Formula  System  Method  Remark  Segregation energy from a substitutional site in bulk Cu (negative if bound) [eV]
Cu (fcc) sigma-7 (321)[-111] symmetric tilt grain boundary with Ti solute  one Cu atom replaced by solute per 0.96 nm² of GB, 3.0 Å from the boundary plane  r²SCAN  this method missed its lab check  -0.24